r²SCAN gives a neutral vacancy on the Cd sublattice (site 1 of 3) in ZnCd₅S₃Se₃ (R3) (24 atoms per supercell, pure elements as reference) a formation energy of 3.79 eV.

HSE gives a neutral vacancy on the Hg sublattice (site 3 of 3) in ordered Cd₀.₄Hg₀.₆S₀.₂Te₀.₈ (Cm) (30 atoms per supercell, pure elements as reference) (remark: doubtful: it includes the strain energy of another functional's geometry) a formation energy of 2.17 eV.